Calculated properties

WSSe, sheet / PBEsol (remark: doubtful) / electron affinity χ 4.00 eV
PbSrHf2O6 (P4/mmm), at 12 GPa / HSE06 / calculated smallest direct gap 4.804 eV
ScZn2S3F (P-6m2) / LAK / calculated band gap Eg 2.22 eV
3C-silicon carbide, at p = 7.5 GPa / PW91 / direction-averaged optical dielectric constant 6.875 / long-wavelength refractive index n∞ averaged over polarisation directions 2.622 / refractive index difference ne − no 0.000; vs experiment: SiC (3C, F-43m) at ambient pressure: electronic permittivity = 6.52 (index squared extrapolated to zero photon energy, refractive index extrapolation); SiC (cubic, F-43m) at ambient pressure: refractive index = 2.65 (at 589 nm); SiC (α (4H or 6H)) at ambient pressure: size of the birefringence = 0.043 (single crystal, at 589 nm)